compound & symmetry & system & method & remark & result \\
\hline
2H-S₂W & - & N_S–N_S pair, 2H polytype, at the measured lattice, charge 0, atom: W with 2 N at 2.01 Å and 4 S at 2.42 to 2.45 Å, 2.0 Å from the defect & r²SCAN ΔSCF & such values missed their lab check, which had only other elements & change in tungsten 4f binding energy from its perfect-crystal value 0.11 eV; initial-state W 4f binding-energy shift with respect to the pristine crystal 0.12 eV; core-hole screening component of the tungsten 4f XPS chemical shift vs. the defect-free crystal -0.01 eV \\
2H-Se₂W & P6₃/mmc, hexagonal & v_Se–O_Se pair, 2H polytype, at the measured lattice, charge 0, atom: W with 1 O at 2.05 Å and 4 Se at 2.53 to 2.54 Å, 2.1 Å from the defect & PBEsol ΔSCF on r²SCAN geometries & such values missed their lab check, which had only other elements & change in tungsten 4f binding energy from its perfect-crystal value 0.20 eV \\